hexagonal InGaSe₂ (P6₃mc), Hg_Ga defect, under -1.5% of biaxial strain in the (0001) plane, 1 in 8 by optB88-vdW (remark: doubtful: it includes the strain energy of another functional's geometry) => energy of substitution 1.50 eV
AlB2-type titanium diboride, vanadium substitutional on titanium, 1 in 8 by MACE-MPA-0 (machine-learned potential) => energy of substitution 0.91 eV
Mg4AsCl5 (P31m), Te substituting for Cl (site 2 of 2), 1 in 15 by GGA-PBEsol => energy of substitution 3.12 eV
B2 ScAg (Pm3̄m), Zr_Sc defect, 1 in 16 by MACE-MPA-0 (machine-learned potential) => energy of substitution 0.68 eV
hexagonal Mo₃TlTe₃ (P6₃/m), In_Tl defect, 1 in 4 by GGA-PBEsol => energy of substitution 0.29 eV
tungsten, Cr_W defect, 1 in 32 by r2SCAN meta-GGA => energy of substitution 0.61 eV
triclinic ScGaGeSiO₇ (P1), B_Ge defect, 1 in 4 by r2SCAN meta-GGA => energy of substitution 0.50 eV
rock-salt SrO (Fm-3m), Cl substituting for O, 1 in 16 by DFT-LDA => energy of substitution 3.37 eV
TaNbMo2Al12 (Pmmm), V substituting for Mo, 1 in 4 by r2SCAN meta-GGA => energy of substitution -0.27 eV
trigonal Mo₄S₃Te₅ (P3m1), Sb_Te defect (site 1 of 5), 1 in 15 by DFT-LDA (remark: doubtful: it includes the strain energy of another functional's geometry) => energy of substitution 0.67 eV
GeSb2S4 (R3m), B substituting for Ge, 1 in 4 by rev-vdW-DF2 => energy of substitution 0.56 eV
ScAlO3 (R3c), Mg substituting for Al, 1 in 8 by PET-OMat-S (machine-learned potential) => energy of substitution 2.26 eV